DFT results

SevenNet-0 (machine-learned potential) run on CuRhTi4 [P4/mmm] finished: volume = 15.6 Å3/atom
r2SCAN run on Au3InNi [I4mm], -1% (100) biaxial strain finished: volume = 16.9 Å3/atom
r2SCAN run on InMgRu [Amm2], -2.4% (001) biaxial strain finished: volume = 16.5 Å3/atom
PET-MAD-S 1.6 (machine-learned potential) run on In3AlSb4 [P2/m] (remark: doubtful) finished: volume = 26.9 Å3/atom